Computed values

UCuPO (P4/nmm), (100) surface plane, 5.6 Å thick film by r2SCAN → net magnetic moment 0.51 μB per atom
elpasolite Cs₂NaUCl₆, Br_Cl, 1 of 18 replaced by M08-HX → computed widest gap near the Fermi level 4.520 eV, net spin moment of the cell 9 μB, largest spin moment on one atom 2.930 μB
LaLuO3 (Pnma), Y substituting for Lu, 1 in 8 by HSE06 → substitution energy 0.01 eV
PdAu₂Sn₄ (C2/m), (110) surface plane, 11.7 Å thick film by r2SCAN → surface energy 0.81 J/m²